| formula | space group | case | functional | computed band gap [eV] |
|---|---|---|---|---|
| CaO3Pb | Pnma | (100) slab, 11.8 Å film | HSE06 | 1.72 |